Calculated properties

wurtzite Al0.75Sc0.25N carrying Be on the cation sublattice at 8.33% site occupancy and O on the anion sublattice at 8.33% site occupancy, 0 GPa, Al32Sc12Be4N44O4 quasirandom supercell, single configuration, one polar domain by HSE06 (remark: not checked against measurements) → piezoelectric stress constant e33 2.35 C m⁻², piezoelectric stress constant e31 -0.57 C m⁻², piezoelectric stress constant e15 -0.22 C m⁻², effective piezoelectric stress coefficient e31,f of a clamped film -1.78 C m⁻²
the reaction Al(acac)* → Al* + acac* on Al/Co-terminated CoAl(110), acac: acetylacetonate by harmonic transition-state theory on r2SCAN+rVV10//rev-vdW-DF2 (remark: the same calculation in rev-vdW-DF2 missed its lab check on barriers; the slab's lower magnetic state isn't used) → log10 k_fwd (s⁻¹) at 200 °C -7.5, log10 k_fwd (s⁻¹) at 300 °C -4.0, log10 k_fwd (s⁻¹) at 400 °C -1.6, log10 of the reverse rate constant in s⁻¹ at 300 °C, per site at unit coverages 4.5
wurtzite-structure Al0.75Sc0.25N with 8.33% of its cation sites occupied by Y, (0001) film, in-plane biaxial strain +1%, a single quasi-random Al32Sc12Y4N48 configuration by HSE06 on r2SCAN+rVV10 geometries (remark: this method missed its lab check) → calculated band gap (counting any defect levels) 4.36 eV
clean (0001) surface of ruthenium in comparison with amorphous TiO2 bearing 4.1 OH per square nanometer, initial uptake of tricarbonyl(trimethylenemethane)ruthenium after the inhibitor acetic acid (100 Pa; a layer with a one-molecule gap in each cell wherever it stays), precursor gas at 10 Pa by transition-state theory on r2SCAN+rVV10 (no better than guessing on published processes) (remark: this method missed its lab check on sticking probabilities; first steps on ideal surfaces, not a film's selectivity; one patch of a glass that a learned potential made; the limits are for a further step that takes 1 s or no time; this approach missed its lab check on selectivity; uptake on Ru(0001) is rough) → lower limit of log_10[R_uptake(Ru(0001))/R_uptake(TiO2)] at 250 °C -11.1, lower limit of log_10[R_uptake(Ru(0001))/R_uptake(TiO2)] at 350 °C -9.3, upper limit of log10 of the uptake rate on Ru(0001) over that on TiO2 at 250 °C -10.0, upper limit of log10 of the uptake rate on Ru(0001) over that on TiO2 at 350 °C -6.4